* Al-substituted polar orthorhombic Hf₀.₂₅Zr₀.₇₅O₂ with Al on 6.25% of cation sites and 1.56% of the O sites vacant to compensate it, fully relaxed, single Zr₂₃Hf₇Al₂O₆₃ SQS: r2SCAN+rVV10 mean Born dynamical charge of Al 3.36 e, mean Born dynamical charge of Zr 5.31 e, mean Born dynamical charge of Hf 5.21 e, mean Born dynamical charge of O -2.62 e